{"formula": "gas-phase dissociative ionization e⁻ + Ta(NEt)H3 → Ta(NEt)H2 + H⁺ + 2 e⁻", "xc": "PBE0-D3(BJ)//ωB97X-D3(BJ)", "remark": "not checked against measurements", "thermochemical onset at 0 K [eV]": 16.93}
{"formula": "amorphous In-Zn oxide (In:Zn = 5:1)", "case": "In atom (bonded to 6 O at 2.13 to 2.24 Å), defect-free, quenched sample 1", "xc": "r2SCAN", "remark": "such values missed their lab check, which had only other elements; a learned potential made the glass", "¹¹⁵In NMR quadrupolar coupling parameter C_Q [MHz]": -163, "η (EFG)": 0.42}
{"formula": "Pt (111), bare", "case": "reaction C5H14NSi* + H2O → SiMe3(NMe2) + OH* at a full inhibitor layer of (dimethylamino)trimethylsilane (bound by SiMe3(NMe2) → SiC5H14N* + ½ H2; 1.8 per nm²), 1.67 nm² cell", "xc": "r2SCAN+rVV10", "dTS(H–C) of the bond formed in the reaction [Å]": 1.30, "dTS(O–H) of the bond cleaved in the reaction [Å]": 1.39, "dTS(C–Pt) of the bond cleaved in the reaction [Å]": 2.33, "dTS(N–Pt) of the bond cleaved in the reaction [Å]": 2.28, "lower bound for the imaginary normal-mode frequency of the first-order saddle point [cm⁻¹]": 1190, "ZPE contribution to the energy of the transition state measured from the separated reactants [eV]": -0.06}
{"formula": "gas-phase dissociative electron attachment e⁻ + Ge(CH2Ph)Cl3 → GeCl3⁻ + CH2Ph", "xc": "ωB97M-V//ωB97X-D3(BJ)", "remark": "not checked against measurements", "thermochemical onset at 0 K [eV]": -1.02}
{"formula": "gas-phase reaction TiCl3(NEtMe) → TiCl2(NEtMe) + Cl", "xc": "a collision-limit estimate on ωB97M(2)//PBE0-D3(BJ)", "remark": "not checked against measurements", "log10 k∞ (s⁻¹), upper bound, 200 °C": -28.0, "log10 k∞ (s⁻¹), upper bound, 300 °C": -20.1, "log10 k∞ (s⁻¹), upper bound, 400 °C": -14.6}
{"formula": "rock-salt HgTe", "case": "r2SCAN structure", "xc": "PBEsol", "remark": "without dispersion, so weakly bound layers or chains may lie too far apart; the lattice has imaginary phonons at 295 K in one or more functionals", "specific Sharvin conductance, (001) plane [×10¹⁵ S/m²]": 0.629, "specific Sharvin conductance, (110) plane [×10¹⁵ S/m²]": 0.701, "specific Sharvin conductance, (111) plane [×10¹⁵ S/m²]": 0.719}
{"formula": "HN(CH3)2 adsorbed on CoAl(110) exposing both Al and Co atoms", "xc": "optB88-vdW//rev-vdW-DF2", "remark": "the same calculation in rev-vdW-DF2 missed its lab check on binding energies", "harmonic Gibbs free energy of adsorption at 10 Pa and 200 °C [eV]": 0.23, "harmonic Gibbs free energy of adsorption at 10 Pa and 300 °C [eV]": 0.49, "harmonic Gibbs free energy of adsorption at 10 Pa and 400 °C [eV]": 0.75}
{"formula": "MoC", "sg": "P-6m2", "case": "slip by 1/3[2-1-10] on (01-11)", "xc": "PBEsol on r2SCAN geometries", "remark": "not checked against measurements", "γus (normal relaxation only) [mJ/m²]": 3072}
{"formula": "fragmentation of surface-bound MoO(NH3)Cl3 into surface-bound MoOCl3 and NH3 on the (001) face of beta-Mo2N terminated by molybdenum and nitrogen", "xc": "harmonic transition-state theory on optB88-vdW//rev-vdW-DF2", "remark": "the same calculation in rev-vdW-DF2 missed its lab check on barriers; the program warned about an electronic state; a lower minimum than the products' lies just after the saddle; only an estimate, as no saddle converged", "log10 of the backward rate constant in site⁻¹ s⁻¹ at 300 °C and unit coverages": 4.5}
{"formula": "Si-rich hydrogenated amorphous silicon nitride (a-SiN:H, 13 at.% H, Si52N56H16 supercell)", "case": "reaction Si-N + H2 → Si-H + H-N of one molecule with one Si-N bond, at one 1.85 Å bond picked for a low transition state, with the attacked Si bonded to 4 N, and the leaving N to 3 Si at angles of 110° and 131° to the bond", "xc": "PBE0-D3(BJ) on r2SCAN+rVV10 geometries", "remark": "barely checked against measurements; the glass is a bond-switching model; probably about 0.2 eV too low, to judge by coupled cluster on molecules", "ETS (vs. free gas + empty glass) [eV]": 1.07, "reaction barrier measured from the molecule's most stable state beside the bond [eV]": 1.23}
{"formula": "the reaction SiCl3N(CH3)2* → SiCl2N(CH3)2* + Cl* on Si-terminated C49-TiSi2(021) (axes a < c < b)", "xc": "harmonic transition-state theory on r2SCAN+rVV10//rev-vdW-DF2", "remark": "the same calculation in rev-vdW-DF2 missed its lab check on barriers", "log10 k_fwd (s⁻¹) at 200 °C": 2.6, "log10 k_fwd (s⁻¹) at 300 °C": 4.2, "log10 k_fwd (s⁻¹) at 400 °C": 5.3, "log10 of the backward rate constant in site⁻¹ s⁻¹ at 300 °C and unit coverages": -3.7, "log10 of the fraction of gas-phase collisions with the surface that lead to reaction at 300 °C": -7.8}
{"formula": "Si(OEt)4 adsorbed on amorphous InGaZnO4 with 6.9 OH per nm²", "case": "coverage 0.86 per nm², intact", "xc": "r2SCAN+rVV10", "remark": "not checked against measurements; partly dissociated, with a bond stretched by over 18%; one small patch, and a learned potential made the glass; the surface is metastable, as it has a lower form; a bond of the surface opens", "adsorption energy, defined as E(adsorbate/surface) − E(surface) − E(free adsorbate) [eV]": -1.76}
{"formula": "gas-phase reaction AlMe2(NEt2) → AlMe(NEt2) + Me", "xc": "a collision-limit estimate on ωB97M(2)//PBE0-D3(BJ)", "remark": "not checked against measurements", "log10 k∞ (s⁻¹), upper bound, 200 °C": -20.7, "log10 k∞ (s⁻¹), upper bound, 300 °C": -13.9, "log10 k∞ (s⁻¹), upper bound, 400 °C": -9.1}
{"formula": "gaseous [V(CF3)4]2", "xc": "r2SCAN-D4//PBE0-D3(BJ)", "remark": "a ground state's spin is unsure", "triplet → BS singlet spin-state energy ΔE [kJ/mol]": 0.1}
{"formula": "[Cu(C4H4NO2)(H2O)4]⁺ dissolved in water", "case": "square pyramidal, doublet, ligand bound by 1 amide N; ligand, in any protonation state: succinimidate", "xc": "B3LYP-D4/C-PCM with no outer waters", "O–H bond length for the most positively charged H [Å]": 0.972, "vibrational ZPE [kJ/mol]": 474.7, "CN of Cu": 5}
{"formula": "isolated Hf adatom on an unsupported 1T-HfSe2 monolayer", "xc": "r2SCAN+rVV10", "remark": "depends on the cell's size; not checked against measurements", "neutral formation energy referenced to hcp Hf [eV]": 1.94, "zero-charge formation energy in Hf-rich growth conditions [eV]": 1.94, "zero-charge formation energy in Se-rich growth conditions [eV]": 6.35}